Relaxed structures from a DFT study of a W vacancy near the interface of amorphous Al2O3 on monolayer WSe2

They can include metastable forms and reference structures, such as a clean host or a free molecule. Learned potentials proposed many of the starting structures, and made any amorphous part.

A periodic cell (Al128H16O200Se64W31, charge -3, net moment 1 μB), relaxed in HSE06+D3(BJ):
439
Lattice="13.1978 11.4296 0 -13.1978 11.4296 0 0 0 19.3007" pbc="T T T"
Se 4.019 6.34 1.483
Se 2.353 3.612 1.597
Se -5.839 6.559 1.637
Se 7.287 6.598 1.601
Se -10.827 9.411 1.604
Se -7.518 9.412 1.599
Se -4.218 9.44 1.641
Se 9.034 9.481 1.587
Se -9.172 12.236 1.606
Se -5.86 12.267 1.625
Se 4.013 12.308 1.629
Se 7.345 12.34 1.637
Se -7.513 15.033 1.584
Se 2.362 15.148 1.64
Se 0.707 17.999 1.645
Se 4.034 17.974 1.604
Se -0.911 20.875 1.626
Se 0.737 0.824 1.659
Se -4.197 3.757 1.696
Se -0.915 3.782 1.721
Se -2.535 6.617 1.736
Se 0.778 6.647 1.706
Se -0.973 9.498 1.653
Se 5.666 9.458 1.676
Se -2.589 12.323 1.679
Se 0.72 12.308 1.693
Se 10.652 12.335 1.698
Se 5.695 15.147 1.651
Se -4.25 15.165 1.662
Se -0.964 15.195 1.694
Se -2.588 18.035 1.662
Se 2.409 9.427 1.8
W 2.443 5.489 3.243
W 5.646 5.504 3.205
W -9.173 8.452 3.244
W 7.353 8.566 3.206
W 0.731 2.728 3.316
W -4.21 5.648 3.343
W -5.881 8.472 3.269
W -2.586 8.529 3.335
W 0.681 8.632 3.315
W -10.804 11.298 3.28
W -7.522 11.309 3.266
W -4.242 11.335 3.306
W 8.973 11.345 3.288
W 12.307 11.314 3.312
W -0.953 11.374 3.337
W 2.391 11.415 3.333
W 5.673 11.41 3.279
W -9.179 14.127 3.262
W -5.88 14.155 3.293
W -2.611 14.229 3.328
W 0.702 14.239 3.316
W 4.022 14.209 3.295
W 7.356 14.224 3.32
W -4.258 17.08 3.283
W -0.949 17.086 3.324
W 2.383 17.052 3.276
W 5.686 17.061 3.284
W -2.557 19.94 3.286
W 0.731 19.911 3.278
W -2.556 2.82 3.354
W -0.885 5.664 3.361
Se 4.034 6.587 4.716
Se 7.23 6.631 4.847
Se 0.764 0.825 4.946
Se 0.861 6.641 4.887
Se -10.794 9.394 4.918
Se -7.55 9.407 4.903
Se -4.274 9.43 4.944
Se 8.962 9.426 4.905
Se 5.674 9.453 4.859
Se -9.159 12.247 4.932
Se -5.898 12.266 4.948
Se 7.325 12.305 4.945
Se 10.626 12.279 4.93
Se -7.54 15.098 4.927
Se 5.672 15.167 4.947
Se -2.619 18.042 4.949
Se 0.74 18.011 4.93
Se 4.029 18.001 4.919
Se -4.222 3.748 5.001
Se -0.873 3.746 4.996
Se 2.399 3.651 4.953
Se -5.886 6.599 4.952
Se -2.551 6.623 4.992
Se -0.963 9.495 5.005
Se 2.343 9.521 4.985
Se -2.616 12.319 4.976
Se 4.047 12.325 4.967
Se 0.718 12.35 4.961
Se -4.276 15.184 4.957
Se -0.948 15.183 4.977
Se 2.376 15.17 4.955
Se -0.906 20.846 4.953
H 6.732 9.664 6.743
H 1.758 10.333 6.909
H 1.411 7.395 7.014
H 1.376 18.88 7.053
H -11.57 11.244 7.185
Al 10.543 11.856 7.41
H -3.681 6.344 7.47
H -3.705 17.695 7.473
H -5.752 8.51 7.749
O 6.884 9.603 7.727
O 9.742 10.277 7.726
O 12.257 12.012 7.735
O -0.83 12.051 7.723
O -6.229 9.349 7.817
O -3.472 10.279 7.788
O 1.363 2.157 7.933
O -3.748 5.497 7.908
O 1.524 10.503 7.854
O -11.762 10.587 7.862
O 1.346 7.589 7.967
Al -2.555 11.844 8.042
O 9.114 12.563 8.022
O 1.387 13.79 7.97
O -3.754 16.887 7.983
O 1.32 19.035 8.009
O 6.83 6.019 8.112
O 4.235 7.53 8.126
O 4.219 18.934 8.116
O -6.333 6.113 8.177
O -4.091 12.56 8.244
O 7.004 14.844 8.22
O -1.448 3.349 8.286
O -1.186 6.115 8.288
O -6.579 11.867 8.33
O -6.142 14.777 8.335
O -1.055 20.423 8.337
O -1.037 9.019 8.387
Al -5.153 10.885 8.375
Al 8.074 10.934 8.351
O -8.926 13.362 8.402
O 4.284 13.374 8.392
O -1.557 14.687 8.386
O -1.159 17.454 8.354
Al -0.272 2.159 8.466
O 4.353 4.727 8.513
Al -7.886 8.937 8.492
Al 5.355 8.948 8.473
O 6.749 12.138 8.501
Al -0.232 13.642 8.484
O 4.35 16.184 8.547
O -8.977 10.306 8.605
Al -0.147 10.593 8.592
Al -2.245 4.811 8.716
Al -5.25 4.907 8.743
Al -0.298 7.444 8.714
O 4.298 10.346 8.655
Al -7.842 14.734 8.681
Al 5.338 14.758 8.669
Al -0.349 18.853 8.743
Al -0.231 22.015 8.688
Al 5.353 6.292 8.846
Al -2.278 16.203 8.84
Al -5.268 16.354 8.817
Al 8.091 13.626 8.922
Al 5.357 17.741 8.9
Al 2.737 7.342 9.035
Al -8.148 11.846 8.982
Al 5.101 11.896 9.014
Al 2.727 18.757 9.045
Al -2.61 9.474 9.092
Al 10.605 9.552 9.077
Al -10.604 13.434 9.075
Al 2.612 13.465 9.074
Al -4.949 13.747 9.123
O -3.927 3.598 9.299
Al -10.753 10.283 9.365
Al 2.48 10.31 9.367
O -3.906 15.124 9.549
O -1.851 11.058 9.665
O -7.284 8.01 9.827
O 6.012 8.033 9.782
O 11.501 10.907 9.83
O 2.317 5.863 9.871
O -3.447 8.208 9.869
O 2.313 17.293 9.902
O -3.344 19.708 9.931
O -10.491 11.909 10.026
O 2.727 11.939 10.018
O 0.738 10.156 10.069
O -4.836 10.469 10.109
O 8.401 10.5 10.077
O 0.772 21.482 10.069
O -0.078 1.741 10.237
Al 3.595 4.61 10.177
O 2.89 8.698 10.192
Al 3.599 16.057 10.223
O 2.907 20.096 10.207
O -0.051 13.173 10.253
O 2.438 3.198 10.404
O 0.146 7.436 10.459
O 2.501 14.618 10.459
O -7.952 14.823 10.512
O 5.341 14.799 10.498
O 0.078 18.842 10.499
O -2.584 5.434 10.571
O 4.923 5.935 10.611
O 7.851 13.241 10.634
O 4.947 17.322 10.65
O -5.526 4.922 10.66
O -8.106 12.044 10.726
O -5.48 13.145 10.657
O -5.612 16.436 10.664
O -2.56 16.931 10.664
O 5.122 12.102 10.753
Al -3.917 4.194 10.965
Al 0.999 5.971 11.111
Al -4.689 8.946 11.116
Al 8.555 8.96 11.103
Al -1.266 12.144 11.146
Al 0.986 17.401 11.138
Al -2.57 7.215 11.245
Al 11.957 12.1 11.155
Al -3.976 15.867 11.236
O 0.021 4.463 11.253
O 0.051 15.868 11.277
Al -2.484 18.689 11.307
Al 5.758 7.658 11.449
Al -0.028 9.205 11.361
Al -4.651 11.692 11.447
Al 8.6 11.724 11.424
Al -0.025 20.654 11.414
Al 0.862 2.811 11.474
Al -7.444 7.646 11.502
Al -7.069 13.217 11.546
Al 6.237 13.271 11.486
Al 0.911 14.207 11.51
Al -7.195 16.172 11.558
Al 6.069 16.159 11.558
O -1.755 8.821 11.672
Al -9.685 12.015 11.662
Al 3.525 12.08 11.662
O -2.982 12.349 11.661
O 10.258 12.352 11.686
O -1.703 20.242 11.847
O -4.174 7.418 11.945
Al 2.998 8.718 11.978
O -6.321 8.934 12.009
O 6.91 8.925 12
O -4.131 18.863 11.95
Al 2.996 20.093 11.994
O -2.83 3.463 12.139
Al -1.532 4.709 12.152
O -2.784 14.893 12.166
Al -1.488 16.126 12.183
O -0.614 10.804 12.254
O -0.542 22.26 12.295
O -9.579 10.337 12.399
O 3.604 10.391 12.388
O 1.985 6.169 12.488
O 1.314 8.867 12.524
O -4.131 10.07 12.474
O 9.084 10.078 12.475
O 7.101 11.891 12.504
O 1.829 12.447 12.525
O 1.989 17.609 12.507
O -6.744 6.331 12.617
O -1.6 6.448 12.616
O 6.42 6.357 12.608
O -8.824 7.76 12.614
O 4.373 7.8 12.573
O -6.148 11.831 12.56
O -11.313 12.385 12.561
O -6.615 14.698 12.617
O 6.602 14.714 12.633
O 1.323 20.278 12.557
O -0.632 1.853 12.657
O -0.69 13.244 12.655
O -1.559 17.861 12.687
O -8.892 13.301 12.781
O 4.246 13.332 12.814
O 1.77 3.423 13.027
O 4.505 4.756 12.98
Al -2.368 9.987 13.047
O 4.498 16.176 12.997
Al 10.831 9.982 13.114
O 1.765 14.878 13.075
O -4.484 16.526 13.115
Al -5.119 18.163 13.129
Al -5.095 6.744 13.203
Al -2.617 13.334 13.221
Al 10.577 13.333 13.235
Al 0.332 0.504 13.487
O -4.435 5.199 13.495
Al 0.289 11.923 13.464
Al 7.393 9.638 13.582
Al -5.849 9.671 13.583
Al 2.614 5.074 13.691
Al 4.97 6.465 13.75
Al 2.618 16.514 13.72
O -1.021 4.278 13.805
O -4.485 13.623 13.774
O 8.715 13.648 13.798
O -0.999 15.679 13.836
Al 4.991 17.855 13.772
Al -10.47 13.376 13.872
Al 2.704 13.389 13.889
Al -8.012 14.633 13.882
Al 5.165 14.619 13.891
Al -5.275 15.18 13.856
Al 7.917 15.211 13.895
O -2.416 11.489 14.043
Al -9.258 10.378 14.128
Al 3.944 10.4 14.119
O 10.798 11.497 14.069
Al -5.699 12.423 14.137
Al 7.502 12.432 14.111
Al 0.443 3.515 14.328
Al -1.421 7.041 14.255
O 7.899 8.02 14.325
O -5.324 8.079 14.333
O -2.24 8.668 14.344
Al 1.177 8.962 14.262
Al -1.409 18.497 14.3
Al 1.179 20.399 14.29
Al 0.469 14.975 14.387
O -2.247 20.106 14.421
O -7.628 9.971 14.607
O 5.576 9.974 14.59
O 0.488 10.539 14.676
O 0.504 21.975 14.719
O 0.952 1.853 14.847
O 3.55 6.18 14.787
O -10.318 9.1 14.837
O 2.882 9.106 14.795
O -5.28 10.869 14.783
O 7.933 10.875 14.758
O 3.302 11.893 14.85
O 0.918 13.283 14.848
O -6.662 15.717 14.825
O 3.565 17.599 14.815
O 3.655 3.2 14.908
O 0.193 7.634 14.883
O -9.861 11.887 14.857
O -7.069 13.228 14.908
O 6.115 13.195 14.895
O 3.635 14.639 14.943
O 6.482 15.674 14.862
O 0.198 19.083 14.941
O -2.214 2.315 14.963
O 1.394 4.859 14.995
O -2.232 13.73 14.986
O 1.391 16.333 15.043
Al -2.001 4.059 15.326
Al -1.996 15.474 15.329
O 5.838 6.935 15.387
O -7.362 6.953 15.394
O -2.084 5.944 15.484
O -2.101 17.362 15.482
Al -2.571 12.055 15.72
Al 10.656 12.087 15.745
O -3.787 15.596 15.917
O -3.726 4.147 16.029
Al -5.643 7.634 16.052
Al 7.558 7.63 16.058
Al -2.637 8.919 16.09
O -0.41 3.6 16.219
O -0.395 15.025 16.249
Al -2.635 20.367 16.155
Al 4.397 6.428 16.29
Al 4.412 17.86 16.311
Al -7.43 10.148 16.378
Al 5.767 10.151 16.37
O -4.241 12.611 16.407
O 8.978 12.628 16.422
O -3.797 7.688 16.505
O -3.277 10.45 16.52
O 9.927 10.474 16.544
Al 0.194 10.555 16.5
Al -4.964 10.895 16.529
Al 8.24 10.917 16.515
O -0.96 11.921 16.512
O 12.271 11.972 16.54
Al -6.589 16.118 16.522
Al 6.616 16.104 16.545
O -3.796 19.124 16.532
Al 0.211 22.018 16.535
Al -10.161 8.963 16.648
Al 3.036 8.97 16.616
Al -9.976 11.948 16.624
Al 3.205 11.961 16.62
Al 0.256 13.259 16.646
Al 0.33 1.882 16.672
Al 3.61 3.466 16.669
Al 0.885 4.788 16.669
Al -3.563 5.91 16.656
Al 0.197 7.782 16.713
Al -7.114 13.191 16.678
Al 6.081 13.188 16.667
Al 3.626 14.924 16.701
Al 0.888 16.241 16.721
Al -3.557 17.349 16.66
O -5.46 5.975 16.811
O -1.041 9.042 16.844
O -6.025 9.211 16.806
O 7.18 9.216 16.771
O -5.447 17.4 16.825
Al 0.19 19.243 16.764
O 4.828 4.784 16.935
O 1.344 9.161 16.926
O -9.123 10.388 16.947
O 4.066 10.401 16.914
O -1.038 20.506 16.903
O 6.601 11.578 17.049
Al -4.23 14.238 16.998
O 4.85 16.234 16.984
O 1.352 20.6 16.993
O -6.604 11.578 17.064
O -11.671 11.923 17.073
O 1.5 11.926 17.051
O -8.862 13.302 17.127
O 4.332 13.306 17.128
Al 8.983 14.231 17.078
O -6.046 14.53 17.221
O 7.155 14.516 17.245
O 1.989 3.529 17.264
O 3.79 7.632 17.286
O 3.77 19.04 17.324
O 0.525 6.278 17.404
O 2.049 15.088 17.356
O 0.391 17.708 17.454
O -2.863 5.433 18.178
O -2.972 14.267 18.204
O -2.772 16.879 18.154
O -2.961 2.804 18.294
H -1.904 17.254 18.31
O -0.383 2.177 18.406
H -1.38 2.342 18.378
O -0.43 13.549 18.385
H -1.418 13.764 18.357
H -2.804 15.22 18.398
H -2.802 3.76 18.475
H -2.575 6.082 18.819
H -0.006 2.852 18.981
H -0.018 14.164 19.001

A periodic cell (Al128H16O200Se64W31, charge -4, net moment 2 μB), relaxed in HSE06+D3(BJ):
439
Lattice="13.1978 11.4296 0 -13.1978 11.4296 0 0 0 19.3007" pbc="T T T"
Se 2.42 3.653 1.628
Se 4.077 6.499 1.628
Se 7.379 6.548 1.598
Se -5.792 6.552 1.64
Se -10.776 9.415 1.613
Se -7.476 9.417 1.607
Se -4.183 9.443 1.65
Se 5.735 9.464 1.642
Se 9.051 9.452 1.611
Se -9.12 12.264 1.626
Se -5.828 12.286 1.641
Se 7.439 12.351 1.601
Se -7.473 15.107 1.647
Se 2.415 15.122 1.644
Se 5.743 15.124 1.649
Se 4.085 17.962 1.61
Se -0.857 20.874 1.632
Se 0.799 0.837 1.671
Se -4.141 3.756 1.706
Se -0.856 3.781 1.733
Se -2.481 6.617 1.747
Se 0.842 6.628 1.739
Se -0.938 9.498 1.653
Se 2.367 9.47 1.722
Se 4.064 12.238 1.667
Se -2.56 12.32 1.698
Se 0.716 12.319 1.672
Se 10.714 12.324 1.703
Se -4.201 15.152 1.694
Se -0.919 15.189 1.712
Se -2.525 18.031 1.712
Se 0.765 17.989 1.656
W -9.126 8.446 3.248
W 7.401 8.445 3.228
W 5.842 11.354 3.248
W 0.793 2.737 3.333
W 2.518 5.513 3.297
W -4.162 5.647 3.348
W 5.765 5.597 3.272
W -5.843 8.466 3.274
W -2.55 8.535 3.342
W 0.673 8.602 3.332
W -10.747 11.303 3.29
W -7.478 11.314 3.28
W -4.216 11.335 3.32
W 12.37 11.309 3.319
W -0.919 11.375 3.346
W 2.326 11.391 3.314
W 9.017 11.35 3.284
W -9.138 14.149 3.296
W -5.842 14.16 3.322
W 0.747 14.227 3.326
W 4.077 14.183 3.291
W 7.409 14.209 3.321
W 2.439 17.032 3.282
W 5.737 17.041 3.285
W -4.201 17.065 3.318
W -0.88 17.074 3.344
W 0.784 19.908 3.287
W -2.5 19.955 3.298
W -2.5 2.811 3.359
W -0.836 5.655 3.378
W -2.561 14.221 3.353
Se 5.688 9.409 4.818
Se 0.899 6.628 4.913
Se 4.086 6.561 4.866
Se 7.345 6.603 4.937
Se -10.741 9.393 4.924
Se -7.509 9.402 4.908
Se 8.988 9.414 4.895
Se 4.105 12.235 4.898
Se -9.11 12.254 4.949
Se 10.676 12.268 4.928
Se -7.492 15.137 4.948
Se 5.717 15.139 4.947
Se 0.81 18.004 4.939
Se 4.084 17.987 4.919
Se 0.82 0.828 4.955
Se -4.171 3.742 5
Se -0.826 3.737 5.008
Se 2.449 3.66 4.989
Se -5.843 6.588 4.955
Se -2.509 6.624 4.999
Se -4.242 9.423 4.951
Se -0.936 9.496 5.024
Se 2.385 9.497 4.957
Se -5.864 12.268 4.969
Se -2.584 12.306 4.992
Se 0.737 12.348 4.984
Se 7.396 12.297 4.963
Se 2.441 15.14 4.957
Se -4.222 15.164 4.987
Se -0.892 15.175 4.996
Se -2.545 18.048 4.962
Se -0.849 20.848 4.966
H 6.727 9.649 6.718
H 1.766 10.302 6.89
H 1.393 7.369 7.01
H 1.361 18.853 7.051
H -11.574 11.195 7.15
H -3.687 6.33 7.438
Al 10.538 11.859 7.391
H -3.715 17.69 7.456
H -5.755 8.523 7.728
O 6.874 9.61 7.707
O 9.739 10.281 7.724
O 12.25 12.01 7.742
O -0.83 12.051 7.72
O -6.235 9.358 7.817
O -3.481 10.281 7.783
O 1.523 10.487 7.834
O 1.351 2.168 7.938
O -3.757 5.498 7.904
O -11.768 10.579 7.864
O 1.333 7.583 7.962
Al -2.56 11.846 8.014
O 9.113 12.565 8.019
O 1.378 13.797 7.967
O -3.762 16.893 7.983
O 1.309 19.031 8.004
O 6.82 6.02 8.113
O 4.225 7.536 8.129
O 4.209 18.937 8.112
O -6.344 6.114 8.174
O -4.095 12.561 8.241
O 6.997 14.846 8.216
O -1.463 3.345 8.292
O -1.195 6.11 8.297
Al 8.067 10.935 8.335
O -6.584 11.876 8.335
O -6.15 14.78 8.333
O -1.063 20.423 8.337
O -1.048 9.017 8.384
Al -5.159 10.892 8.37
O -8.936 13.363 8.4
O 4.277 13.376 8.384
O -1.569 14.685 8.383
O -1.162 17.45 8.359
Al -0.283 2.159 8.466
O 4.338 4.727 8.509
Al -7.892 8.939 8.485
Al 5.351 8.951 8.458
O 6.745 12.143 8.495
Al -0.241 13.643 8.478
O 4.34 16.185 8.541
O -8.983 10.307 8.606
Al -0.148 10.587 8.572
Al -2.259 4.809 8.714
Al -5.259 4.909 8.736
Al -0.308 7.443 8.709
O 4.293 10.348 8.65
Al -7.852 14.738 8.667
Al 5.33 14.76 8.659
Al -0.358 18.853 8.741
Al -0.238 22.014 8.687
Al 5.337 6.29 8.831
Al -2.287 16.203 8.835
Al -5.277 16.356 8.813
Al 8.084 13.626 8.914
Al 5.346 17.743 8.894
Al 2.725 7.344 9.028
Al -8.156 11.85 8.979
Al 5.096 11.898 9.001
Al 2.717 18.759 9.039
Al -2.618 9.482 9.087
Al 10.597 9.556 9.073
Al -10.613 13.436 9.072
Al 2.605 13.467 9.065
Al -4.958 13.747 9.116
O -3.937 3.603 9.296
Al -10.759 10.284 9.363
Al 2.475 10.311 9.351
O -3.914 15.126 9.544
O -1.86 11.063 9.656
O -7.293 8.011 9.821
O 6.011 8.044 9.773
O 11.498 10.9 9.837
O 2.309 5.866 9.872
O -3.453 8.216 9.868
O 2.304 17.294 9.896
O -3.351 19.712 9.929
O -10.499 11.911 10.023
O 2.717 11.94 10.008
O 0.73 10.16 10.056
O -4.846 10.474 10.106
O 8.388 10.502 10.068
O 0.767 21.485 10.069
O -0.089 1.743 10.24
Al 3.586 4.611 10.173
O 2.877 8.702 10.184
O -0.06 13.178 10.248
Al 3.589 16.058 10.215
O 2.898 20.095 10.204
O 2.428 3.2 10.403
O 0.134 7.44 10.456
O 2.493 14.619 10.452
O -7.961 14.826 10.503
O 5.332 14.801 10.49
O 0.068 18.846 10.498
O -2.598 5.437 10.572
O 4.916 5.941 10.6
O 7.842 13.244 10.629
O 4.936 17.324 10.643
O -5.537 4.925 10.655
O -8.115 12.046 10.725
O 5.112 12.106 10.742
O -5.485 13.15 10.654
O -5.621 16.437 10.661
O -2.571 16.934 10.662
Al -3.93 4.197 10.963
Al 0.986 5.974 11.106
Al -4.697 8.95 11.11
Al 8.538 8.961 11.092
Al -1.275 12.145 11.133
Al 0.976 17.404 11.131
O 0.007 4.466 11.248
Al -2.578 7.22 11.241
Al 11.948 12.098 11.154
Al -3.985 15.868 11.23
O 0.04 15.873 11.271
Al -2.498 18.692 11.305
Al 5.745 7.66 11.435
Al -0.036 9.211 11.352
Al -4.658 11.695 11.443
Al 8.59 11.725 11.414
Al -0.037 20.659 11.413
Al 0.85 2.816 11.467
Al -7.454 7.649 11.495
Al -7.075 13.219 11.539
Al 6.227 13.273 11.477
Al 0.9 14.21 11.502
Al -7.206 16.175 11.549
Al 6.058 16.161 11.55
O -1.762 8.824 11.673
Al -9.695 12.016 11.66
Al 3.515 12.083 11.651
O -2.99 12.351 11.657
O 10.247 12.352 11.682
O -4.185 7.422 11.94
O -4.148 18.863 11.94
O -1.713 20.243 11.852
Al 2.986 8.727 11.967
O -6.331 8.937 12.003
O 6.896 8.927 11.995
Al 2.983 20.092 11.991
O -2.841 3.463 12.134
Al -1.546 4.712 12.147
O -0.622 10.81 12.244
O -2.793 14.897 12.16
Al -1.499 16.131 12.177
O -0.549 22.262 12.293
O -9.588 10.337 12.394
O 3.596 10.396 12.38
O 1.964 6.168 12.486
O 1.304 8.873 12.518
O -4.139 10.072 12.47
O 9.071 10.078 12.468
O 7.091 11.893 12.497
O 1.82 12.447 12.518
O 1.981 17.612 12.499
O -6.755 6.333 12.61
O 6.405 6.359 12.599
O -1.613 6.45 12.614
O -8.834 7.762 12.608
O 4.358 7.802 12.557
O -6.156 11.833 12.556
O -11.323 12.381 12.561
O -0.698 13.249 12.649
O -6.629 14.7 12.609
O 6.591 14.716 12.626
O 1.312 20.279 12.556
O -0.644 1.854 12.659
O -1.578 17.864 12.687
O -8.906 13.303 12.777
O 4.237 13.333 12.805
O 1.754 3.421 13.021
O 4.49 4.757 12.966
Al -2.376 9.99 13.043
O 4.488 16.177 12.989
Al 10.813 9.979 13.116
O 1.755 14.879 13.063
O -4.498 16.528 13.113
Al -5.135 18.164 13.121
Al -5.106 6.745 13.195
Al -2.625 13.338 13.213
Al 10.567 13.333 13.23
Al 0.321 0.504 13.486
O -4.447 5.198 13.484
Al 0.279 11.927 13.458
Al 7.381 9.642 13.574
Al -5.86 9.672 13.577
Al 2.595 5.071 13.684
Al 4.949 6.472 13.735
Al 2.608 16.514 13.711
O -1.036 4.279 13.8
O -4.496 13.627 13.762
O 8.704 13.649 13.791
Al -5.291 15.18 13.848
O -1.008 15.686 13.83
Al 4.98 17.854 13.764
Al -10.484 13.375 13.868
Al 2.692 13.389 13.882
Al -8.028 14.634 13.872
Al 5.155 14.619 13.882
Al 7.906 15.212 13.89
O -2.423 11.49 14.039
Al -9.269 10.378 14.125
Al 3.935 10.403 14.112
O 10.785 11.497 14.066
Al -5.705 12.424 14.134
Al 7.493 12.432 14.104
Al 0.426 3.511 14.323
Al -1.433 7.044 14.252
O 7.891 8.024 14.315
O -5.336 8.078 14.327
O -2.254 8.67 14.342
Al 1.167 8.965 14.258
Al -1.426 18.497 14.302
Al 1.166 20.398 14.289
Al 0.457 14.973 14.379
O -2.267 20.105 14.425
O -7.639 9.97 14.602
O 5.568 9.982 14.581
O 0.476 10.543 14.669
O 0.493 21.975 14.716
O 0.943 1.853 14.844
O 3.531 6.177 14.774
O -10.329 9.1 14.832
O 2.874 9.108 14.787
O -5.289 10.868 14.776
O 7.927 10.876 14.75
O 3.294 11.895 14.844
O 0.914 13.284 14.841
O -6.682 15.715 14.815
O 3.553 17.602 14.806
O 3.641 3.202 14.9
O 0.18 7.637 14.877
O -9.872 11.888 14.853
O -7.079 13.227 14.9
O 6.106 13.196 14.886
O 3.628 14.638 14.932
O 6.47 15.675 14.855
O 0.181 19.085 14.937
O -2.227 2.316 14.958
O 1.377 4.854 14.99
O -2.242 13.735 14.974
O 1.388 16.325 15.033
Al -2.015 4.06 15.322
Al -2.004 15.477 15.325
O -7.371 6.946 15.385
O 5.808 6.959 15.361
O -2.098 5.946 15.48
O -2.119 17.363 15.485
Al -2.575 12.065 15.715
Al 10.647 12.087 15.742
O -3.794 15.592 15.913
O -3.74 4.149 16.02
Al -5.654 7.635 16.046
Al 7.537 7.636 16.041
Al -2.649 8.925 16.088
O -0.427 3.599 16.215
O -0.408 15.032 16.235
Al -2.646 20.362 16.163
Al 4.381 6.432 16.274
Al 4.399 17.862 16.302
Al -7.441 10.147 16.375
Al 5.756 10.154 16.362
O -4.258 12.617 16.386
O 8.967 12.629 16.415
O -3.809 7.691 16.5
O -3.285 10.458 16.517
O 9.918 10.474 16.541
Al 0.186 10.565 16.495
Al -4.973 10.899 16.522
Al 8.231 10.916 16.51
O -0.962 11.936 16.506
O 12.263 11.975 16.535
Al -6.61 16.111 16.513
Al 6.6 16.106 16.538
O -3.813 19.123 16.541
Al 0.201 22.02 16.533
Al -10.17 8.966 16.645
Al 3.024 8.971 16.613
Al -9.987 11.95 16.62
Al 3.197 11.959 16.616
Al -3.591 17.344 16.647
Al 0.326 1.888 16.677
Al 3.593 3.466 16.661
Al 0.867 4.786 16.664
Al -3.575 5.912 16.655
Al 0.184 7.787 16.71
Al -7.125 13.189 16.671
Al 6.073 13.189 16.659
Al 0.268 13.275 16.653
Al 3.61 14.913 16.689
Al 0.883 16.235 16.712
O -5.473 5.976 16.805
O -1.053 9.048 16.838
O -6.035 9.211 16.799
O 7.169 9.22 16.758
O -5.483 17.407 16.778
Al 0.189 19.24 16.766
O 4.809 4.787 16.921
O 1.332 9.165 16.908
O -9.133 10.393 16.941
O 4.058 10.399 16.905
O -1.046 20.5 16.904
O 6.592 11.58 17.039
O 1.495 11.923 17.045
Al -4.24 14.238 16.998
O 4.829 16.231 16.974
O 1.344 20.608 16.985
O -6.614 11.578 17.057
O -11.68 11.925 17.07
O -8.873 13.305 17.118
O 4.325 13.304 17.119
Al 8.971 14.232 17.071
O -6.059 14.53 17.215
O 7.143 14.519 17.236
O 1.969 3.516 17.25
O 3.77 7.626 17.276
O 2.017 15.03 17.322
O 3.785 19.055 17.315
O 0.513 6.279 17.393
O 0.494 17.724 17.441
O -2.881 5.433 18.177
O -2.973 14.232 18.193
O -2.907 16.816 18.151
O -2.968 2.801 18.281
H -1.432 13.757 18.342
O -0.393 2.172 18.407
H -1.391 2.333 18.379
O -0.438 13.564 18.379
H -2.833 15.184 18.418
H -2.813 3.755 18.47
H -2.628 6.07 18.844
H -2.7 17.434 18.853
H -0.023 2.828 19.008
H -0.048 14.19 18.998
